Computed values

Within r2SCAN+rVV10, a single Ir adatom at an A step (with a square microfacet) of Pd(111) (remark: this method missed its lab check on barriers; the adatom is metastable, as it's lower once it enters or rearranges the surface; functionals disagree on its spin; the slab's magnetism may be an artefact) is found to have a hopping barrier on the upper terrace of 0.084 eV, a hopping barrier along the step's foot of 0.716 eV, a barrier for descending the step by a hop, from its upper edge of 0.725 eV, a Ehrlich-Schwoebel barrier by a hop (descent saddle less terrace saddle) of 0.640 eV, a barrier for descending the step by exchange, from its upper edge of 0.022 eV and a Ehrlich-Schwoebel barrier by exchange (descent saddle less terrace saddle) of -0.063 eV. An O atom (bonded to 4 Zn; 2.62 Å from the defect) at an O vacancy holding one H (charge -1; as H on metal; the missing O was bonded to 1 In and 2 Zn; nearest metals Zn at 1.6 Å, Zn at 1.8 Å, In at 1.8 Å, Zn at 2.8 Å and In at 2.9 Å) in non-crystalline In–Ga–Zn oxide with [In]:[Ga]:[Zn] = 1:1:4 was studied in LAK on r2SCAN geometries (remark: such values missed their lab check; a learned potential made the glass; metals trap two of the electrons, and in HSE06 such forms are almost never as stable as charge +1), where its quadrupole coupling C_Q of ¹⁷O equals 1.32 MHz. Within PBEsol ΔSCF on r2SCAN+rVV10 geometries, a surface O atom (bonded to H and 2 Al, and to Ti of the adsorbate; donating an H bond to O; 0.2 Å above the adsorbate-free surface's top heavy atom) beside intact adsorbed Ti(OEt)4 on hydroxylated α-Al2O3(0001), with 15.3 bridging OH per nm² (coverage 0.73 per nm²) (remark: its lab check passed, but had no case like this) is found to have a core-level O 1s binding energy (from the vacuum level of the adsorbate-free surface, calibrated to one measured line) of 535.82 eV and a core-level O 1s binding-energy shift (relative to the substrate's own line) of 1.48 eV. Within HSE06 on r2SCAN+rVV10 geometries, layered hexagonal AlN alloyed with Mg and Zr (16.7% and 16.7% of the cation sublattice, respectively), flat layers imposed (epitaxial constraint: wurtzite-phase (0001), biaxial strain -3%, single quasirandom configuration, Al<sub>32</sub>Mg<sub>8</sub>Zr<sub>8</sub>N<sub>48</sub>) (remark: not checked against measurements) is found to have a highest filled level relative to the wurtzite film's (aligned at the anions) of 0.76 eV and a lowest empty level relative to the wurtzite film's (aligned at the anions) of -0.36 eV. Within r2SCAN+rVV10, the reaction N2H4 → NHNH2* + H* (dissociative adsorption) on bare GaN(10-10) (0.99 nm² cell) is found to have a H-N distance at the transition state (a bond that the reaction forms) of 1.37 Å, a N-Ga distance at the transition state (a bond that the reaction forms) of 2.06 Å, a H-N distance at the transition state (a bond that the reaction breaks) of 1.28 Å and a lower bound on the transition state's imaginary frequency of 1138 cm-1. monoclinic (P21/c) HfO2 with Sc on 6.25% of the cation sites and compensating vacancies on 1.56% of the O sites (clamped to the polar phase's (001) plane at 0% biaxial strain, in its own lowest orientation, one quasi-random Hf30Sc2O63 cell) was studied in HSE06 on r2SCAN+rVV10 geometries (remark: not checked against measurements), where its highest filled level relative to the polar Pca21 film's (aligned at the anions) equals -0.07 eV and its lowest empty level relative to the polar Pca21 film's (aligned at the anions) equals 0.14 eV. Within r2SCAN, F-doped amorphous Ga-Zn-O (one F_O, Ga:Zn = 1:2) (remark: a learned potential made the glass; not checked against measurements) is found to have a standard deviation over sites of the Fermi level, counted upwards from the conduction band minimum, at which the ion takes two electrons and parts into a neutral O vacancy and a distant ion (charge +1) of 0.23 eV. the gas-phase dissociative ionization e⁻ + Y(NH2)(OEt)2 → Y(OEt)2⁺ + NH2 + 2 e⁻ was studied in CCSD(T)//ωB97X-D3(BJ) (remark: not checked against measurements), where its thermochemical threshold energy at 0 K equals 9.46 eV. A Ga atom (bonded to 4 O; 3.55 Å from the defect) at an O vacancy holding one H (charge -1; as H on metal; the missing O was bonded to 1 In and 2 Ga; nearest metals Ga at 1.8 Å, In at 2.4 Å, Ga at 2.8 Å, In at 3.4 Å and Ga at 3.5 Å) in non-crystalline In–Ga–Zn oxide with [In]:[Ga]:[Zn] = 3:2:1 was studied in r2SCAN (remark: not checked against measurements; a learned potential made the glass; it may ionize in a larger cell; metals trap two of the electrons, and in HSE06 such forms are almost never as stable as charge +1; without the cell's charged background, about 0.2 eV higher per unit of positive charge; with the core hole its sign may differ), where its initial-state Ga 1s binding-energy shift (relative to its element's mean in the defect-free film) equals -0.10 eV and its initial-state Ga 1s binding-energy shift (relative to the same atom without the defect) equals -0.03 eV. the second transition state in the aqueous cleavage of the Si-N bond of Si(NHSiH3)2(NH2)-NH2 (a cluster model of silicon nitride) by two HF (3 further explicit waters, etchant at 1 mol/L, its parts already together, associative path; at this point: 2 H transfers) was studied in B3LYP-D4/C-PCM, where its Si-N distance (bond to the leaving group) equals 1.976 Å and its magnitude of the imaginary frequency equals 916 cm-1. Within HSE06-D3(BJ)//r2SCAN+rVV10, the reaction O-Sc(C5H5)2* + H2O → O-Sc(C5H5)(OH)* + CpH (co-reactant's ligand exchange; following O-H* + ScCp3 → O-Sc(C5H5)2* + CpH; the grafted Sc is bonded to one O and one OH of the surface) on hydroxylated α-cristobalite SiO<sub>2</sub>(101) (single silanols, 4.9 OH/nm²) (1.63 nm² surface cell) (remark: r2SCAN+rVV10 missed its lab check on barriers) is found to have an activation barrier (from the adsorbed state) of 1.10 eV, a transition-state energy (relative to the separated reactants) of -0.01 eV and a reverse barrier (from the adsorbed products) of 0.45 eV. the dissociation of MoF<sub>5</sub>* into MoF<sub>4</sub>* and F* on the Si-terminated (112) surface of tetragonal MoSi<sub>2</sub> precovered with 16.9 Si/nm² (1.24 nm² surface supercell) was studied in rev-vdW-DF2 (remark: this method missed its lab check on clean surfaces' barriers; the surface itself rearranges; the layer rearranges into a lower form than its reference; an adsorbed state may be short-lived; a ligand has nearly left the adsorbed molecule; the layer has a lower arrangement that the search missed; counts from the reactant's rearranged layer; no saddle, as the path falls straight to the products), where its energy of the proposed path's top above the adsorbed reactant equals 0.01 eV. Within ωB97M-V/SMD//B3LYP-D4, the second transition state in the aqueous cleavage of the Ge-Ge bond of Ge(OH)F2-GeH3 (a cluster model of germanium) by HF (3 further explicit waters, etchant at 1 mol/L, associative path; at this point: Ge-Ge breaks and H transfer) is found to have a Ge-Ge Wiberg bond order (bond to the leaving group) of 0.37, an intrinsic atomic orbital charge on the central Ge of 1.63 e and an intrinsic atomic orbital charge on the leaving Ge of 0.50 e. The reaction OH* + phenol → OPh* + H2O (surface group's replacement) on OH-terminated β-Ga<sub>2</sub>O<sub>3</sub>(010) with 5.8 terminal OH/nm² plus 5.8 bridging OH/nm² (surface cell area 1.37 nm²) was studied in r2SCAN+rVV10 (remark: not checked against measurements; the barrier may be largely the molecule's release from another site), where its activation barrier (from the adsorbed state) equals 0.61 eV, its transition-state energy (relative to the separated reactants) equals -0.50 eV, its reverse barrier (from the adsorbed products) equals 0.21 eV and its overall barrier (largest rise from any state to a later one, desorption included) equals 0.92 eV. An O atom (bonded to 3 In; 3.49 Å from the defect) at interstitial H (charge -1; as H on metal; nearest metals In at 1.8 Å, In at 1.9 Å, Ga at 2.6 Å, Ga at 3.0 Å and Ga at 3.1 Å) in amorphous indium gallium oxide with an atomic In:Ga ratio of 1:2 was studied in r2SCAN (remark: such values missed their lab check; a learned potential made the glass; usually not the lowest form at this charge; includes a lasting rearrangement of the glass), where its quadrupole coupling C_Q of ¹⁷O equals 2.84 MHz and its field-gradient asymmetry η equals 0.69. cubic Mo<sub>3</sub>Si (trimolybdenum silicide) (space group Pm-3n) (structure type Cr<sub>3</sub>Si, tensile axis ∥ [110], other σ<sub>ij</sub> = 0) was studied in PBEsol (remark: past the first instability in r2SCAN), where its true tensile stress (at 20% tensile strain) equals 31.5 GPa, its true tensile stress (at 22.5% tensile strain) equals 32.2 GPa, its true tensile stress (at 25% tensile strain) equals 32.5 GPa, its true tensile stress (at 27.5% tensile strain) equals 32.5 GPa and its true tensile stress (at 30% tensile strain) equals 31.4 GPa. Within ωB97M-V/SMD//B3LYP-D4, the second intermediate for Si-N bond breaking in Si3N4 wet etching by aqueous HF (cluster model Si(NH<sub>2</sub>)<sub>2</sub>(OH)-NHSiH<sub>3</sub>) (4 further explicit waters, etchant at 1 mol/L, associative path; at this point: adduct) is found to have a Si-N Wiberg bond order (bond to the leaving group) of 0.43, an intrinsic atomic orbital charge on the central Si of 1.83 e, an intrinsic atomic orbital charge on the leaving N of -0.94 e and a Si-F Wiberg bond order (new bond) of 0.56. Se-substituted polar orthorhombic Hf<sub>0.5</sub>Zr<sub>0.5</sub>O<sub>2</sub> (Pca2_1) with Se on 1.56% of the anion sites (σ = 0, Hf<sub>16</sub>Zr<sub>16</sub>O<sub>63</sub>Se SQS (one configuration), homogeneous P reversal through P4_2/nmc) was studied in r2SCAN+rVV10 (remark: this method missed its lab check; the tetragonal structure is distorted; real films switch at far lower fields), where its intrinsic coercive field from the path's steepest slope (forward) equals 15.4 MV/cm and its intrinsic coercive field from the path's steepest slope (backward) equals 13.6 MV/cm. an additional ruthenium atom in the amorphous MgAl<sub>2</sub>O<sub>4</sub> matrix (for q = -1, averaged over cells with only the lowest-energy site of each counted) was studied in r2SCAN (remark: a learned potential made the glass), where its Bader charge of Ru equals -0.86 e and its net spin moment equals 1 μB. Within HSE06 on r2SCAN geometries, an O atom (bonded to 4 Zn; 3.13 Å from the defect) at an O vacancy (charge +2; the missing O was bonded to 1 In and 2 Zn; nearest metals In at 2.1 Å, Zn at 2.3 Å, Zn at 2.4 Å, Zn at 3.1 Å and Zn at 3.1 Å) in amorphous indium zinc oxide with an atomic In:Zn ratio of 1:5 (remark: such values missed their lab check; a learned potential made the glass) is found to have a quadrupole coupling C_Q of ¹⁷O of -3.09 MHz. Within rev-vdW-DF2, the reaction Al(CH3)2Cl* → Al(CH3)2* + Cl* on Al-terminated RuAl(100) precovered with 1.9 chd per nm² (1.61 nm² cell, chd: 1,3-cyclohexadiene) (remark: this method missed its lab check on clean surfaces' barriers) is found to have an activation barrier from the adsorbed reactant of 0.56 eV and an energy of the transition state relative to the gas-phase reactant of -1.27 eV. Within r2SCAN molecular dynamics, the recoil ejection of HfCl2 from the surface of a-HfO<sub>2</sub> carrying 6.7 OH nm⁻², 3.3 nm⁻² of which were then replaced by Cl (E<sub>kick</sub> = 19.18 eV away from the surface along its normal, on HfCl<sub>2</sub> as a whole incl. bridging ligands, single run, 5 Hf-O and 2 Cl-Hf anchoring bonds, Hf 3.39 Å below the topmost atom, 1.19 nm² cell, 0 K, fragment tracked as kicked atoms with attached ligands, dissociated ones removed) (remark: may be off, as the trajectory didn't conserve energy well; a learned potential made the glass) is found to have a greatest force pulling the departing fragment back of 8.75 eV/Å and a rise of the departing fragment at the greatest force of 0.66 Å. Within PBEsol ΔSCF on r2SCAN+rVV10 geometries, an O atom (bonded to P, and to 2 Mo of the surface) of intact adsorbed BuPO3H2 on bare Mo(110) (coverage 0.65 per nm²) (remark: not checked against measurements) is found to have a core-level O 1s binding-energy shift (relative to O bonded to P in gaseous BuPO3H2, after adding the adsorbate-free surface's work function) of 0.37 eV. Within PBEsol on r2SCAN geometries, a Zn-for-Ni substitution in cubic NiSi<sub>2</sub> (nickel disilicide) (space group Fm-3m) (remark: not checked against measurements) is found to have a solution energy (against bulk Zn and bulk Ni) of 3.15 eV.